- AlB2-type TaB2 (P6/mmm, #191): PET-OMat-S (machine-learned potential) formation energy -0.64 eV/atom [observed: formation enthalpy = -50.2 kcal/mol, or -0.726 eV/atom]
- Ru-Co compound RuCo (P3m1, #156), biaxially strained by -1% in the (0001) plane: MACE-MPA-0 (machine-learned potential) strain energy E_s 4.254 meV/atom, half-trace of the in-plane stress tensor (compression negative) -5.542 GPa